Computed values

| Compound | Symmetry | System | Method | Average lattice thermal conductivity at 300 K from the Boltzmann transport equation (PBEsol) [W/(m·K)] |
|---|---|---|---|---|
| tetragonal Li2CuVS4 | P-42m, tetragonal | temperature: 300 | Boltzmann equation in PBEsol | 5.14 |